DFT results

At the TM level, an AuIn<sub>3</sub>(100) slab (space group Pmmn, #59) (10.4 Å thick film) (remark: doubtful: it includes the strain energy of another functional's geometry) shows a specific surface energy of 0.8 J/m^2.
According to DFT-PBEsol, a Pt<sub>6</sub>Ag<sub>5</sub>(100) slab (space group C2/m, #12) (7.4 Å thick film) has a specific surface energy of 1.9 J/m^2.
According to DFT-r2SCAN, the (001) surface of VTaO4 (space group P21/c) (5.0 Å film) has a specific surface energy of 1.4 J/m^2.
At the DFT-PBEsol level, a cadmium polonide(110) slab (space group F-43m, #216) (7.1 Å thick film) shows a specific surface energy of 0.2 J/m^2.
At the MS0 level, the (001) surface of NaSnF2Br (space group P21/m) (7.7 Å film) (remark: doubtful: it includes the strain energy of another functional's geometry) shows a specific surface energy of 0.2 J/m^2.
At the DFT-HSE06 level, the (11-20) surface of SrNiCu2 (space group R3m) (4.1 Å film) (remark: doubtful: it includes the strain energy of another functional's geometry) shows a specific surface energy of 1.0 J/m^2.
According to SevenNet-0 (machine-learned potential), a Mg<sub>3</sub>Y<sub>4</sub>Ru<sub>2</sub>(110) slab (space group P2/m, #10) (3.4 Å thick film) has a specific surface energy of 0.9 J/m^2.
According to DFT-PBEsol, a Ca<sub>2</sub>Pd<sub>6</sub>Sb(110) slab (space group C2/m, #12) (9.7 Å thick film) has a specific surface energy of 1.3 J/m^2.